| Crystal | Case | Theory | Remark | Shortest bond from adsorbate H to surface Y [Å] | Largest change in B-H bond length on adsorption [Å] |
|---|---|---|---|---|---|
| B2H6 adsorbed on hydroxylated bixbyite Y2O3(111), with 3.1 bridging OH per nm² | coverage 0.52 per nm², intact | r²SCAN+rVV10 | at best metastable, as a reacted form is lower in r2SCAN+rVV10 | 2.76 | 0.015 |